Calculations on the short-circuited Ru(0001)/Pca2_1-Hf0.5Zr0.5O2(111)/Ru(0001) heterostructure (6 cation planes thick, ordered alloy, hcp Ru strained to fit the film, abrupt single-domain model, polarization counted from cubic fluorite, polarized from bottom to top, with one added H atom just above cation plane 4 from the bottom (by its place in the cubic fluorite), one per 45 Å², neutral cell) with PBEsol with a finer k-mesh on r2SCAN+rVV10 geometries (remark: not checked against measurements) yield a formation energy of the added H (relative to H2 at 0 K, uncorrected) of 0.58 eV.